Formula	Symmetry	System	Method	Remark	Result
K2 P3	#69	As at the P position (AsP) (8-fold site), doped with 8.33% arsenic	HSE06	-	lattice constant a 8.672 Å; unit cell dimension b 9.442 Å; unit-cell edge length c 14.45 Å; ⟨d⟩ from the doped site to its 2 NNs 2.277 Å; atomic volume change ΔΩ/Ω$_{0}$ 1.100 %
Pt4 S3 Se7 Ti1	#156	P at the S position (PS) (site 1 of 3), 1 of 9 replaced	rVV10	-	energy of substitution 0.49 eV
Al1 As2 B3 P2(11-20) slab	#156	6.7-Å-thick slab	r2SCAN	-	E$_{vac}$ − E$_{VBM}$ 5.35 eV
LaSO	Cmce	(110) surface, 10.7 Å film	PBEsol+D3(BJ)	doubtful: it includes the strain energy of another functional's geometry	surface energy per unit area 1.42 J m⁻²
Au2 In7 Sr3	#12	Ga at the In position (GaIn) (7-fold site), 1 of 21 replaced	WC	doubtful: it includes the strain energy of another functional's geometry	energy of substitution -0.07 eV
Mg5VO6	C2/m	S substituting for O (site 2 of 2), 1 in 18	r²SCAN+D3(BJ)	-	calculated widest gap in the density of states around E$_{F}$ 1.734 eV; calculated highest occupied to lowest unoccupied eigenvalue gap 1.734 eV
Cd1 Mg1 Te3 Zn1	-	(010)-oriented film, thickness: approx. 9 Å, indexing: ordered cell, substitution: Se for outermost Te	vdW-DF-C09	-	E$_{vac}$ − E$_{CBM}$ 3.84 eV
CaP3	-	(110) film, about 11 Å thick, with Sb for the outermost P	vdW-DF2	-	workfunction 4.28 eV